Computed values

With PET-OMat-S+D3(BJ) (machine-learned potential), we obtain for S2Se4Sn2Zr in P3m1 a volume per atom of 24.4 A^3/atom.
Calculations on AcO6SSc in P312 with GGA-PBEsol yield a bulk modulus K of 146 GPa.